wurtzite GaN with 8.33% Lu on the cation sublattice, (0001) epitaxial film, biaxial strain of -3%, alloy modelled by one Ga₄₄Lu₄N₄₈ SQS, spatially uniform P reversal passing through hexagonal BN-like layers; HSE06 on r2SCAN+rVV10 geometries (remark: not checked against measurements); activation barrier for ferroelectric switching 612.5 meV per formula unit
wurtzite Al0.75Sc0.25N with La on 16.7% of the cation sites, (0001) film at +3% biaxial strain, one quasi-random Al28Sc12La8N48 cell, lowest unconstrained path found for polarization reversal in 48 formula units; GGA-PBEsol (remark: not checked against measurements); activation barrier for ferroelectric switching 24.4 meV per formula unit
cation-deficient wurtzite GaN with 4.17% of cation sites vacant to compensate Si on 12.5% of cation sites, stress-free, one Ga₄₀Si₆N₄₈ SQS, homogeneous ferroelectric reversal along the path through the layered-hexagonal nonpolar reference; r²SCAN (remark: not checked against measurements); activation barrier for ferroelectric switching 439.0 meV per formula unit; energy of the switched state relative to the initial state, with the dopant sites unchanged 8.8 meV per formula unit; spontaneous polarization P_s (half the switched charge along c) 136.3 μC/cm2
polar orthorhombic (Pca21) Hf₀.₅Zr₀.₅O₂ with Ge on 6.25% of the cation sites, (111) film with ε_xx = ε_yy = +1% in the film plane, one Hf₁₅Zr₁₅Ge₂O₆₄ SQS supercell, homogeneous reversal, former spacer layers carrying the polarization afterwards and former polar layers acting as spacers; r²SCAN (remark: not checked against measurements; another path to the same state is lower); activation barrier for ferroelectric switching 24.0 meV per formula unit
wurtzite Ga0.75Sc0.25N with In on 2.08% of the cation sites, stress-free, one quasi-random Ga35Sc12InN48 cell, uniform polarization reversal through the layered hexagonal structure; r2SCAN+rVV10 (remark: not checked against measurements); activation barrier for ferroelectric switching 268.0 meV per formula unit; energy of the switched state relative to the initial state, with the dopant sites unchanged 3.9 meV per formula unit; spontaneous polarization P_s (half the switched charge along c) 121.2 μC/cm2
polar orthorhombic (Pca21) HfO₂ with Ti on 3.12% of the cation sites, fully relaxed, one Hf₃₁TiO₆₄ SQS, lowest unconstrained polarization switching pathway found for 32 f.u.; r2SCAN+rVV10 (remark: not checked against measurements); activation barrier for ferroelectric switching 60.2 meV per formula unit
wurtzite GaN with 16.7% Dy on the cation sublattice, stress-free, one Ga₄₀Dy₈N₄₈ SQS, homogeneous ferroelectric reversal along the path through the layered-hexagonal nonpolar reference; GGA-PBEsol (remark: not checked against measurements); activation barrier for ferroelectric switching 339.1 meV per formula unit; energy of the switched state relative to the initial state, with the dopant sites unchanged 2.8 meV per formula unit; spontaneous polarization P_s (half the switched charge along c) 121.0 μC/cm2
polar orthorhombic (Pca21) Hf0.5Zr0.5O2 with Ga on 6.25% of the cation sites and compensating vacancies on 1.56% of the O sites, (111) film at -1% biaxial strain, one quasi-random Hf15Zr15Ga2O63 cell, uniform polarization reversal with the polar and spacer layers swapping roles; LDA (remark: not checked against measurements); activation barrier for ferroelectric switching 33.9 meV per formula unit; energy of the switched state relative to the initial state, with the dopant sites unchanged 20.5 meV per formula unit; spontaneous polarization P_s (half the switched charge along c) 47.0 μC/cm2
wurtzite-type GaN, (0001) film strained biaxially by +2%, single-domain switching through the nonpolar layered hexagonal structure; LDA (remark: not checked against measurements); activation barrier for ferroelectric switching 485.2 meV per formula unit
Hf₀.₅Zr₀.₅O₂:Al (Pca2₁, 6.25% cation-site substitution, 1.56% of O sites vacant for charge balance), (111) film, 0% biaxial strain, Hf₁₅Zr₁₅Al₂O₆₃ SQS cell, homogeneous polarization switching via the tetragonal phase; r2SCAN+rVV10 (remark: not checked against measurements; the tetragonal structure is distorted); activation barrier for ferroelectric switching 49.2 meV per formula unit; energy of the switched state relative to the initial state, with the dopant sites unchanged 37.6 meV per formula unit; spontaneous polarization P_s (half the switched charge along c) 42.8 μC/cm2; spontaneous polarization in the film thickness direction 25.0 μC/cm2
HfO₂:Cd (Pca2₁, 6.25% cation-site substitution, 3.12% of O sites vacant for charge balance), fully relaxed, one Hf₃₀Cd₂O₆₂ SQS, lowest unconstrained polarization switching pathway found for 32 f.u.; r²SCAN (remark: not checked against measurements); activation barrier for ferroelectric switching 33.7 meV per formula unit
Hf₀.₅Zr₀.₅O₂:Sc (Pca2₁, 6.25% cation-site substitution, 1.56% of O sites vacant for charge balance), (111) film, +2% biaxial strain, Hf₁₅Zr₁₅Sc₂O₆₃ SQS cell, homogeneous polarization switching via the tetragonal phase; r²SCAN (remark: not checked against measurements); activation barrier for ferroelectric switching 34.0 meV per formula unit; energy of the switched state relative to the initial state, with the dopant sites unchanged 7.1 meV per formula unit; spontaneous polarization P_s (half the switched charge along c) 42.6 μC/cm2